| compound | space group | system | functional | single-axis r.m.s. atomic displacement √⟨u²⟩ of H at T = 298 K (r2SCAN meta-GGA) [Å] |
|---|---|---|---|---|
| PdLiH | No. 123 | element: H | r²SCAN, harmonic | 0.185 |